Computed values

- bare (0001)-oriented cobalt surface, surface Co atom (bonded to 9 Co, and to O and Mo of the adsorbate; 0.1 Å below the adsorbate-free surface's top heavy atom) beside the adsorbed product of the step MoO2Cl* → MoO2* + Cl* (earlier: MoO2Cl2 dissociates at its bond to Cl), coverage 1.19 per nm²: r2SCAN ΔSCF on r2SCAN+rVV10 geometries (remark: its lab check passed, but had no case like this; its calibration, in a metal, may not carry over; the product may have lower forms; about the mean of a spin-split line) E_B(Co 2p3/2) (E_F = 0, calibrated to one experimental line) 778.41 eV